Task: estimate the r²SCAN on HSE06 geometries result for Ti at the Hf position (Ti_Hf) in ferroelectric orthorhombic HfO2 (charge -2, spin 1, about C1 symmetry, nucleus: Hf with 7 O at 2.06 to 2.22 Å, 3.45 Å from the atom with the most spin) (remark: hardly checked against measurements for such a metal; the electron may be partly the host's own; the isotropic part lacks core polarization).
Answer: ¹⁷⁷Hf isotropic hyperfine parameter a_iso 3.59 MHz and axial part (A∥ − A_iso)/2 of the ¹⁷⁷Hf hyperfine tensor -0.18 MHz